First-principles data

B3LYP-D4/C-PCM predicts that the third intermediate in the aqueous cleavage of the Si-O bond of Si(OSiH3)(OH)2-OH (a cluster model of SiO2) by HF (3 further explicit waters, etchant at 1 mol/L, associative path; at this point: adduct) has a silicon–oxygen separation along the bond to the leaving group of 1.861 Å, a Si–F bond distance (new bond) of 1.714 Å and an angle between the newly formed bond and the leaving-group bond of 179 deg.
B3LYP-D4/C-PCM gives the transition state in the aqueous cleavage of the Si-O bond of Si(OSiH3)2(OH)-OSiH3 (a cluster model of SiO2) by HCl (3 further explicit waters, etchant at 1 mol/L, its parts already together, direct path with no adduct; at this point: Si-Cl forms, Si-O breaks and 2 H transfers) a silicon–oxygen separation along the bond to the leaving group of 2.310 Å, an imaginary frequency magnitude of 151 cm⁻¹, a bond-forming Si–Cl distance of 2.176 Å and an entering group–reaction centre–leaving group angle of 178 deg.
B3LYP-D4/C-PCM predicts that the intermediate in the aqueous cleavage of the Si-O bond of Si(OH)3-OAs(OH)2 (a cluster model of arsenic-doped oxide) by OH⁻ (3 further explicit waters, etchant at 1 mol/L, associative path; at this point: adduct) has a silicon–oxygen separation along the bond to the leaving group of 1.810 Å.
B3LYP-D4/C-PCM gives the second transition state in the aqueous cleavage of the Si-O bond of Si(OSiH3)(OH)2-OSiH3 (a cluster model of SiO2) by HF (1 further explicit water, etchant at 1 mol/L, associative path; at this point: 2 H transfers) a silicon–oxygen separation along the bond to the leaving group of 1.755 Å and an imaginary frequency magnitude of 212 cm⁻¹.